DFT results

We ran PBE0-D3(BJ)/SMD//B3LYP-D4 on the aqueous cleavage of the Hf-N bond of Hf(OH)3-NHHf(OH)3 (a cluster model of the oxidised surface of a nitride of Hf) by H3PO4 (3 further explicit waters, etchant at 1 mol/L, an alternative to the lowest path found, a path on which the metal first binds the new group) (remark: this method missed its lab check; rough, as a constrained structure stands in for a saddle; the metal has fewer neighbors than in many solids, so may react far more easily than its film; the metal may hold too few waters; ωB97M-V's barriers on metals are below measured ones; forms with a further bridge, which can be much lower, were left out) and found that its maximum Gibbs energy rise from the reactants or any minimum to a later transition state at 25 °C is 65.7 kJ mol⁻¹.

When the aqueous cleavage of the Si-O bond of Si(OH)3-OPO(OH)2 (a cluster model of phosphosilicate glass) by HF with H3O⁺ (3 further explicit waters, etchant at 1 mol/L, its parts already together, associative path) is calculated with r2SCAN-D4/SMD//B3LYP-D4 (remark: this method missed its lab check), the maximum Gibbs energy rise from the reactants or any minimum to a later transition state at 25 °C is 29.8 kJ mol⁻¹ and the decadic logarithm of the Eyring–Polanyi rate per bond in s⁻¹ at 25 °C with the pre-formed etchant complex at 1 mol dm⁻³ is 7.6.